formula, case, functional, remark, harmonic band position averaged over modes with intensities as weights [cm-1], harmonic frequency with H replaced by D [cm-1]
α-cristobalite SiO2(101) with 4.9 single silanols per nm², "band of the symmetric N-C stretch of CH3 bonded to N (2 modes per cell) at the reacting site before the step O-Hf(C5H5)(NMe2)2* → O-HfH(C5H5)(NMe2)* + MeN=CH2 (earlier: HfCp(NMe2)3 binds at O-H and loses NMe2 as HNMe2), 1.6 nm² cell", r²SCAN+rVV10, such values missed their lab check in r2SCAN+rVV10, 947, 833